Within r2SCAN+rVV10, Co-substituted m-phase Hf0.5Zr0.5O2 (P21/c) with a Co cation fraction of 9.38% and a compensating O-vacancy fraction of 4.69% (fully relaxed Zr15Hf14Co3O61 supercell, one special quasi-random structure) is found to have a mean Bader net atomic charge on cobalt of 1.37 e, a mean Bader net atomic charge on hafnium of 2.71 e, a mean Bader net atomic charge on zirconium of 2.67 e and a mean Bader net atomic charge on oxygen of -1.35 e.